Computed values

## NiAgCu2 (space group P2/m)
DFT (PBEsol) results
E_f: 0.14 eV/atom

## TiSiO4 (space group Cmmm)
DFT (PBEsol) results
orientationally averaged effective hole mass (harmonic average): 1.760 m₀
polycrystalline shear modulus in the Voigt-Reuss-Hill approximation: 149.8 GPa
E_VRH: 376.1 GPa
ν (Hill average): 0.255
vL (polycrystal): 10.35 km/s